| Formula | System | Theory | Remark | Result |
|---|---|---|---|---|
| bare Ir(111) | C atom (bonded to 3 H and N; one of 8 alike) of intact adsorbed Sn(NMe2)4, coverage 0.98 per nm² | PBEsol ΔSCF on r²SCAN+rVV10 geometries | its lab check passed, but had no case like this; partly dissociated, with a bond stretched by over 18%; at best metastable, as a reacted form is lower; a charge-transfer final state, so the main line may lie higher | Fermi-referenced C 1s XPS binding energy calibrated to a single measured peak 285.05 eV |
| dried a-SiO<sub>2</sub> slab with a free OH coverage of 1.4 nm⁻² and strained Si exposed at the surface | C atom (bonded to 3 H and C) of intact adsorbed EtOH, surface concentration Γ = 0.69 nm⁻² | r²SCAN ΔSCF on r²SCAN+rVV10 geometries | its lab check passed, but had no case like this; one small patch, and a learned potential made the glass; the surface is metastable, as it has a lower form | E<sub>B</sub>(C 1s) (adsorbate-free surface E<sub>vac</sub> = 0, calibrated to one experimental line) 291.43 eV |
| hydroxylated MgO(111) surface with 13.1 bridging OH groups per nm² | C atom (in C6H18HfN3; bonded to 3 H and N; one of 6 alike) of the adsorbed product of the step O-H* + Hf(NMe2)4 → O-Hf(NMe2)3* + HNMe2, surface concentration Γ = 1.09 nm⁻² | r²SCAN ΔSCF on r²SCAN+rVV10 geometries | its lab check passed, but had no case like this; the product may have lower forms | E<sub>B</sub>(C 1s) (adsorbate-free surface E<sub>vac</sub> = 0, calibrated to one experimental line) 288.22 eV |
| clean Mo(110) surface | C atom (in C4O4W; bonded to O and W, and to 3 Mo of the surface; one of 3 alike) of the adsorbed product of the step W(CO)5* → W(CO)4* + CO* (earlier: W(CO)6 dissociates at its bond to CO), surface concentration Γ = 0.89 nm⁻² | r²SCAN ΔSCF on r²SCAN+rVV10 geometries | its lab check passed, but had no case like this; the product may have lower forms | Fermi-referenced C 1s XPS binding energy calibrated to a single measured peak 284.57 eV |
| clean Si(100)-p(2×2) with buckled dimers | C atom (bonded to O and W; C-O 1.14 Å, C-W 2.06 Å; one of 3 alike) of intact adsorbed W(CO)6, surface concentration Γ = 0.85 nm⁻² | HSE06 ΔSCF on r²SCAN+rVV10 geometries | its lab check passed, but had no case like this; at best metastable, as a reacted form is lower; less sure, as electrons probably drifted into a level that the hole pulls down | E<sub>B</sub>(C 1s) (adsorbate-free surface E<sub>vac</sub> = 0, calibrated to one experimental line) 292.51 eV |
| clean Ru(0001) surface | C atom (bonded to H, O and C, and to 2 Ru of the surface) of intact adsorbed butanal, surface concentration Γ = 0.99 nm⁻² | r²SCAN ΔSCF on r²SCAN+rVV10 geometries | its lab check passed, but had no case like this | Fermi-referenced C 1s XPS binding energy calibrated to a single measured peak 285.54 eV |
| hydroxylated monoclinic HfO2(-111), with 2.3 terminal OH and 2.3 bridging OH per nm² | C atom (bonded to 2 H and 2 C; C-C 1.53 to 1.54 Å) of intact adsorbed BuPO3H2, coverage 0.76 per nm² | HSE06 ΔSCF on r²SCAN+rVV10 geometries | its lab check passed, but had no case like this; at best metastable, as a reacted form is lower | E<sub>B</sub>(C 1s) (adsorbate-free surface E<sub>vac</sub> = 0, calibrated to one experimental line) 290.20 eV |
| gaseous propionic acid (EtCOOH) | C atom (bonded to 3 H and C), isolated molecule | RPBE ΔSCF on r²SCAN+rVV10 geometries | - | C 1s BE (vs. E<sub>vac</sub>, one-point calibration to experiment) 290.88 eV; carbon 1s core-electron binding energy shift (ΔCEBE) from C bonded to 4 H in gaseous CH<sub>4</sub> 0.04 eV |